Crystal  Space group  Case  Theory  Remark  Substitution energy [eV]
Sc₅As₂Se₂  Cmce  vanadium at the Sc position (next to 4 As and 2 Se), sublattice concentration 1/20  hybrid DFT (HSE06)  -  1.00
2H-NbS2  P63/mmc  Ge substituting for Nb, 1 in 8  rVV10  -  4.12
AuCuSn₂  P3m1  As at the Sn position (site 4 of 8), sublattice concentration 1/24  DFT (PBEsol)  -  0.57
Ca₂PtNiN  P4/mmm  Pd at the Pt position, sublattice concentration 1/6  rev-vdW-DF2  doubtful: it includes the strain energy of another functional's geometry  0.33
Ag2SiS3  Cmc21  Sn substituting for Si, 1 in 6  DFT (LDA)  doubtful: it includes the strain energy of another functional's geometry  0.98
InGeO₃  P-31m  Sb at the Ge position, sublattice concentration 1/6  DFT (LDA)  doubtful: it includes the strain energy of another functional's geometry  1.93
Cs₃IrO₄  I4/mmm  Pt at the Ir position, sublattice concentration 1/4  hybrid DFT (HSE06)  doubtful: it includes the strain energy of another functional's geometry  1.36
PtPbBi6I12  R-3  Cl substituting for I (2-fold site), 1 in 24  HSE06+D3(BJ)  doubtful: it includes the strain energy of another functional's geometry  -0.21